Computed values

## Hf2TaNbC4 (R-3m), neutral C interstitial, 32-atom cell
BEEF-vdW results
D(E) averaged from about 0.4 eV below to about 0.4 eV above EF: 0.271 states/eV per atom